With DFT-PBE, we obtain for Re3B in #63 (pressurized to 9 GPa) a longest Re bond length in the first coordination shell of 2.232 angstrom and a volume strain εV of -2.309 %.